tetragonal YFe4P2 (space group P4_2/mnm) by r²SCAN+SOC => MAE per unit volume -0.066 MJ/m³, magneto-crystalline anisotropy energy E_MCA -0.010 meV per magnetic atom
alpha-AgSbS2 (space group C2/c), electron carriers by r²SCAN+SOC => S (300 K, doping 1e+20 cm⁻³) -151 μV K⁻¹, S (300 K, doping 1e+21 cm⁻³) -26 μV K⁻¹
tetragonal NiPt6Sn (space group P4/mmm) by r²SCAN+SOC => Ni orbital magnetic moment (spin quantization axis along c) 0.038 Bohr magnetons, μ_orb of Ni (spins ∥ b) 0.040 Bohr magnetons
rhombohedral Mg2Sc3CrS8 (space group R-3m) by r²SCAN+SOC => MAE per unit volume -0.0041 MJ/m³, magneto-crystalline anisotropy energy E_MCA -0.0075 meV per magnetic atom
Heusler Fe2VSn by HSEsol => formation energy from the elements 0.04 eV per atom
Hg2P2O7·2H2O (space group P-1), interstitial H, in equilibrium with the phases into which the crystal would decompose by r²SCAN with HSE06 band edges => defect formation enthalpy with the Fermi energy at midgap 0.52 eV
tetragonal CaMg3SiN4 (space group I4_1/a), magnesium-site vacancy (V_Mg), Wyckoff position 16f (0.02, 0.09, 0.06), at the chemical potential limit most favorable to the defect by r²SCAN with HSE06 band edges => ΔEf(q = +2) with the Fermi energy at the VBM 2.30 eV
corundum-type In2O3 (space group R-3c), Al on In's site, in the growth that favours it most by r²SCAN with HSE06 band edges => defect formation enthalpy with the Fermi energy at midgap 0.93 eV